Simulation summary

Calculations on the (10-1) surface of Na2LiAlF6 (P21/c) (ending in F over F) with r2SCAN meta-GGA yield a filled surface-state level above E$_v$ of 0.72 eV, an empty surface state depth below E$_C$ of 0.78 eV and a direction-averaged surface stress (tensile positive) of 0.3 N/m.
With r2SCAN+U, we obtain for a (01$\bar{1}$2)-oriented Cr$_2$(SO$_4$)$_3$ surface (R$\bar{3}$) (terminated by O over O and O) a filled surface-state level above E$_v$ of 0.32 eV, an empty surface state depth below E$_C$ of 0.62 eV and a direction-averaged surface stress (tensile positive) of 0.4 N/m.
With r2SCAN meta-GGA, we obtain for the (1 0 0) surface plane of Ca-Mn-Sn compound CaMnSn (P4/nmm) (terminated by CaMnSn over CaMnSn) a filled surface-state level above E$_v$ of 0.16 eV and a direction-averaged surface stress (tensile positive) of 0.2 N/m.
Calculations on the (001) surface of KCaBr3 (Pnma) (ending in 2 Br over Br) with r2SCAN+rVV10 yield a filled surface-state level above E$_v$ of 0.27 eV, an empty surface state depth below E$_C$ of 0.15 eV and a direction-averaged surface stress (tensile positive) of 0.2 N/m.
Calculations on the (102) surface of Cu[B(OH)4]Cl (P4/n) (ending in half a plane of H over O (out of OH), half a plane of Cu2O2H2Cl2, H (out of OH), BO, O, half a plane of H and 2 H) with r2SCAN meta-GGA yield a filled surface-state level above E$_v$ of 0.14 eV, an empty surface state depth below E$_C$ of 0.66 eV and a direction-averaged surface stress (tensile positive) of 0.2 N/m.
Calculations on the (100) surface of MnGa2S4 (I-4) (ending in half a plane of S over half a plane of S and MnGa2) with r2SCAN meta-GGA yield a filled surface-state level above E$_v$ of 0.75 eV and a direction-averaged surface stress (tensile positive) of -0.1 N/m.
With r2SCAN meta-GGA, we obtain for the (0 0 1) surface plane of rubidium gold oxide RbAuO (I4/mmm) (terminated by RbAuO over RbAuO) a filled surface-state level above E$_v$ of 0.34 eV and a direction-averaged surface stress (tensile positive) of 0.3 N/m.
With r2SCAN meta-GGA, we obtain for the (10$\bar{1}$0) surface plane of rubidium palladium carbide Rb$_2$PdC$_2$ (P$\bar{3}$m1) (terminated by Rb over PdC$_2$) a filled surface-state level above E$_v$ of 0.19 eV and a direction-averaged surface stress (tensile positive) of 0.4 N/m.
With r2SCAN+rVV10, we obtain for a (01$\bar{1}$2)-oriented Eu$_3$As$_2$S$_8$ surface (R$\bar{3}$c) (terminated by 2 S over Eu) a filled surface-state level above E$_v$ of 0.13 eV and a direction-averaged surface stress (tensile positive) of -0.3 N/m.
Calculations on the (1 1 1) surface plane of calcium copper oxide CaCuO$_2$ (Cmmm) (terminated by a half layer of O over O and CaCu) with r2SCAN meta-GGA yield a filled surface-state level above E$_v$ of 0.36 eV and a direction-averaged surface stress (tensile positive) of 1.1 N/m.
With r2SCAN meta-GGA, we obtain for a (0 0 1)-oriented orthorhombic perovskite CaTiO$_3$ surface (terminated by 2 O over O) a filled surface-state level above E$_v$ of 0.12 eV and a direction-averaged surface stress (tensile positive) of 1.5 N/m.
Calculations on the (100) surface of Cu2SiO3 (Imm2) (ending in Cu2SiO3 over Cu2SiO3) with r2SCAN meta-GGA yield a filled surface-state level above E$_v$ of 0.81 eV and a direction-averaged surface stress (tensile positive) of 1.4 N/m.